First-principles data

## Ta4P4Te3Se [C2]
r2SCAN results
mean density of states in a window of roughly ±0.4 eV centred on EF: 0.391 states/eV per atom
frequency of the highest optical mode at Γ in the computed cell: 335.4 cm-1
alloy formation enthalpy from the Immm parent compounds TaPSe and TaPTe: 17.38 meV/atom

## trigonal Ba2CaSrTaNbO9 [P3m1]
WC results
remark: doubtful: it includes the strain energy of another functional's geometry
ΔHf: -2.96 eV/atom